Calculated properties

[RPBE] La in bcc Mo at the Σ = 3 symmetric tilt boundary, GB plane (112), rotation axis [1-10], one segregated atom for every 0.73 nm² of boundary (remark: only its sign in r2SCAN was checked against measurements): Rice-Wang change in cleavage work per impurity atom (negative when embrittling), impurity at its minimum-energy site on either cleaved surface = -4.10 eV